DFT results

Q: What does r²SCAN + SOC give for Ta₃MnAl₂C (space group Fd3̄m)?
A: The m_orb(Ta) for M ∥ a is -0.007 μB and the m_orb(Mn) for M ∥ a is 0.067 μB.

Task: estimate the r²SCAN+rVV10 result for C₁₀H₁₃BrN₂O₄ (space group P2₁).
Answer: nearest-neighbour H–N distance 1.03 Å, nearest-neighbour C–H distance 1.08 Å, nearest-neighbour C–O distance 1.21 Å, nearest-neighbour O–N distance 1.23 Å, nearest-neighbour spacing d(C–C) 1.38 Å and nearest-neighbour H–Br distance 2.31 Å

Task: estimate the r²SCAN+rVV10 shifted to the HSE06 gap result for Bi₂GeSe₄ (space group R3m).
Answer: no(589 nm) 5.51 and refractive index along the c axis at 589 nm 5.26

Q: What does r2SCAN give for Li₃CuAl₂O₆ (space group C2/m)?
A: The maximum sphere-projected spin moment is 1.01 μB.

Q: What does r2SCAN give for Ca₂Rh₂In₃ (space group C2/m)?
A: The Drude plasma energy ħΩ_p is 3.56 eV, the Fermi velocity vF (rms) is 5.07 ×10⁵ m/s, the bulk resistivity × electron mean free path is 21.2 ×10⁻¹⁶ Ω m², the lowest plasma frequency ωp is 2.77 eV, the ωp,max is 4.37 eV and the figure of merit ρλ along the optimal transport axis is 14.9 ×10⁻¹⁶ Ω m².

Task: estimate the r²SCAN + SOC result for CsKTiSe3 (space group C2/m).
Answer: r2SCAN gap with SOC 1.41 eV

Task: estimate the r2SCAN result for Sc₅Ga₂As (space group Amm2).
Answer: Drude plasma energy ħΩ_p 1.16 eV, Fermi velocity vF (rms) 1.38 ×10⁵ m/s, bulk resistivity × electron mean free path 54.9 ×10⁻¹⁶ Ω m², lowest plasma frequency ωp 0.85 eV, ωp,max 1.33 eV and figure of merit ρλ along the optimal transport axis 43.2 ×10⁻¹⁶ Ω m²

Q: What does r2SCAN give for Sr3Ce2PuN6 (space group C2/m)?
A: The formation enthalpy is -1.37 eV/atom.

Task: estimate the r2SCAN result for Li4BeN2 (space group R-3m).
Answer: nearest-neighbour Be–N distance 1.53 Å and nearest-neighbour Li–N distance 2.02 Å

Task: estimate the r2SCAN result for Nb₂Mn₃Ga (space group C2).
Answer: magnitude of the Ga quadrupole coupling constant 11.1 MHz and highest nuclear quadrupole resonance frequency of gallium 5.58 MHz

Task: estimate the r2SCAN result for HfNiPd2 (space group P4/mmm).
Answer: absorptive part of the interband relative permittivity at 0.5 eV 0.25, absorptive part of the interband relative permittivity at 0.75 eV 1.9, absorptive part of the interband relative permittivity at 1 eV 8.7, absorptive part of the interband relative permittivity at 1.25 eV 13, absorptive part of the interband relative permittivity at 1.5 eV 19 and absorptive part of the interband relative permittivity at 2 eV 50

Q: What does r²SCAN+rVV10 give for La₄Cu₃Sb₈ (space group P4̄m2)?
A: The N(EF) including spin-orbit coupling is 0.32 per eV per atom.

Q: What does r²SCAN+rVV10 give for Ac₄Bi₂N₂S (space group C2/m)?
A: The resistivity–mean free path product along the worst axis is 383 ×10⁻¹⁶ Ω m².

Q: What does r2SCAN give for PdSb₂O₆ (space group P4₂/mnm)?
A: The ratio of bulk modulus to shear modulus is 2.40, the longitudinal elastic wave velocity (vl) is 6.66 km/s, the vt is 3.45 km/s, the average sound velocity is 3.86 km/s, the T_Debye is 502 K and the minimal lattice thermal conductivity (k_min) is 1.4 W m-1 K-1.

Task: estimate the r²SCAN+rVV10 result for C₆H₆O₃ (space group P1̄).
Answer: hole mass 20° off the (010) normal 1.2 m₀ and hole effective mass at 13° from the a axis 3.9 m₀

Task: estimate the r²SCAN+U result for Ca₃Mg₂Fe(CO₃)₆ (space group P1̄).
Answer: formation enthalpy -2.30 eV/atom